First-principles data

Formula & Symmetry & Case & Functional & Result \\
\hline
tetragonal ZnBeSi$_{2}$N$_{4}$ & I$\bar{4}$ & interstitial Se & the study of a defect (r²SCAN, against HSE06's band edges) & defect formation enthalpy at mid-gap E$_{F}$ under the growth conditions most favourable to the defect 9.89 eV; ΔE$_{f}$ of the interstitial (E$_{F}$ at mid-gap, μ of the pure element) 8.38 eV \\
TeSe & P1 & interstitial Zn & the study of a defect (r²SCAN+rVV10, against HSE06's band edges) & defect formation enthalpy at mid-gap E$_{F}$ under the growth conditions most favourable to the defect 2.03 eV; ΔE$_{f}$ of the interstitial (E$_{F}$ at mid-gap, μ of the pure element) 0.38 eV \\
tetragonal MgHg$_{2}$Cd$_{2}$Se$_{5}$ & I$\bar{4}$m2 & interstitial H & the study of a defect (r²SCAN+rVV10, against HSE06's band edges) & defect formation enthalpy at mid-gap E$_{F}$ under the growth conditions most favourable to the defect 0.96 eV \\
monoclinic BaTi$_{5}$O$_{11}$ & P2$_{1}$/c & interstitial Ag & the study of a defect (r²SCAN, against HSE06's band edges) & defect formation enthalpy at mid-gap E$_{F}$ under the growth conditions most favourable to the defect 1.43 eV; ΔE$_{f}$ of the interstitial (E$_{F}$ at mid-gap, μ of the pure element) 1.43 eV \\